Computed values

r2SCAN+rVV10//rev-vdW-DF2 predicts that solid Gd(iPr-guan)3 (molecular crystal, space group P-1, Z = 2 in the primitive cell) (remark: the same calculation in rev-vdW-DF2 missed its lab check on differences between like compounds; melting and decomposition are ignored) has a log10 vapour pressure (Pa) at 25 °C of -8.6, a log10 vapour pressure (Pa) at 150 °C of -0.6, a log10 vapour pressure (Pa) at 200 °C of 1.4, a log10 vapour pressure (Pa) at 250 °C of 3.0 and a T_sub at a vapor pressure of 1 Torr of 494 K.
DFT (r2SCAN) gives a P-on-O substitution (P_O) in monoclinic HfO2 (space group P2_1/c, no. 14) (O site (3 × Hf, 2.04–2.14 Å), q = +1) (remark: such values missed their lab check) an initial-state O 1s core-level binding energy shift relative to the pristine crystal for an atom 2.1 Å from the defect center of 1.75 eV, an initial-state O 1s core-level binding-energy shift relative to the perfect crystal (single atom 2.7 Å from the defect center, lower value of the 2 inequivalent sites at that distance) of 0.02 eV, an initial-state O 1s core-level shift (CLS, binding-energy scale) from pristine bulk for one atom in the shell 2.7 Å from the defect center, higher in value of the shell's 2 site classes of 0.47 eV, an initial-state O 1s core-level binding energy shift relative to the pristine crystal for an atom 2.8 Å from the defect center of 0.36 eV, an initial-state O 1s core-level binding energy shift relative to the pristine crystal, averaged over 2 atoms at 2.9 Å from the defect center (lower value of 2 inequivalent site types at that distance) of 0.28 eV and an initial-state O 1s core-level shift (CLS, binding-energy scale) from pristine bulk for one atom in the shell 2.9 Å from the defect center, higher in value of the shell's 2 site classes of 0.34 eV.
RPBE//PBE0-D3(BJ) predicts that the gas-phase reaction Al(N(CH3)2)2Br → Al(N(CH3)2)(CH3N)Br + CH3 (remark: not checked against measurements) has a ΔrH(298 K) of 310.4 kJ mol⁻¹.
rev-vdW-DF2 predicts that the band of the rock of NH2 bonded to Si (4 modes per cell) at the reacting site before the step N-H* + HfCl4 → N-HfCl3* + HCl on 2×1-reconstructed (100) face of silicon with each row consisting of identically oriented NH2–Si–Si–H dimers (1.2 nm² supercell) (remark: not checked against measurements) has an IR intensity per cell with the field normal to the surface of 0.4 km/mol.
DFT (r2SCAN) gives interstitial B in 4H-SiC (space group P63mc) (4H polytype, charge +1) an average net Bader charge of 3 carbon atoms at a distance of 1.7 Å from the defect centre of -2.77 e, an average net Bader charge of 3 silicon atoms at a distance of 2.2 Å from the defect centre of 2.74 e, an average net Bader charge of 3 silicon atoms at a distance of 2.3 Å from the defect centre of 2.73 e, an average net Bader charge of 3 carbon atoms at a distance of 2.8 Å from the defect centre of -2.74 e, an average net Bader charge of 3 carbon atoms at a distance of 3.5 Å from the defect centre of -2.74 e and an average net Bader charge of 2 silicon atoms at a distance of 3.7 Å from the defect centre of 2.71 e.
B3LYP-D4/C-PCM gives the third transition state in the aqueous cleavage of the Si-Ge bond of Si(GeH3)2(OH)-GeH3 (a cluster model of SiGe) by F⁻ (3 further explicit waters, etchant at 1 mol/L, associative path; at this point: H transfer) a Si-Ge bond distance (bond to the leaving group) of 4.081 Å and a modulus of the imaginary frequency ωi of 1214 1/cm.
optB88-vdW//rev-vdW-DF2 gives Ta(NH3)I3 adsorbed on the nitrogen-terminated (10-11) face of epsilon-phase TaN (remark: the same calculation in rev-vdW-DF2 missed its lab check; some starts fell apart, so it may be short-lived) a formation energy w.r.t. Ta(s) + HI(g) + NH3(g) + H2(g) of -7.59 eV.
DFT (r2SCAN) gives hydrogen interstitial (H_i) in a-In-Ga-Zn-O with In:Ga:Zn = 1:1:2 (averaged over all O with 2 In and 1 Ga nearest neighbours) (remark: a learned potential made the glass; not checked against measurements) a ΔE relative to the O-site average, q = +1 of -0.02 eV.